Calculated properties

With r2SCAN, we obtain for CaZn2 in Imma a density of 4.59 g/cm³, an energy above competing phases of -35 meV/atom, a cohesive energy of 1.99 eV/atom and a states at Fermi level of 0.47 per eV per atom.
Calculations on Cu2HgGeSe2S2 in C2 with the study of doping limits (r²SCAN, against HSE06's band edges) yield a n-type doping limit below the conduction-band bottom of 0.12 eV, a p-type doping limit above the valence-band top of 0.02 eV and a lower doping limit of 0.02 eV.
Calculations on GaSn6Te8(01-12) in R-3 with r²SCAN+rVV10 yield a surface energy of 0.27 J/m2.
Calculations on SrCa3Ni4(SO4)8 in C2 with PBEsol yield a density of 3.46 g/cm³ and an energy above competing phases of 14 meV/atom.
Calculations on BiNiO(AsO4) in P-1 with r²SCAN+U yield a density of 6.71 g/cm³ and an energy above competing phases of -12 meV/atom.
With r²SCAN+rVV10, we obtain for Bi3AsTe6 in R3m an energy of formation of -0.18 eV/atom.
With r2SCAN, we obtain for Sc3CuSi2 in Pnma a density of 3.83 g/cm³, an energy above competing phases of 30 meV/atom, a cohesive energy of 4.92 eV/atom and a states at Fermi level of 0.58 per eV per atom.
Calculations on Lu3CoC4 in Immm with r2SCAN yield a largest atomic moment of 1.13 μB, a magnetisation of 0.00 T, a size of the spin polarisation at Fermi level of 0.00 % and a lead of parallel spins over the best other order of -29 meV per magnetic atom.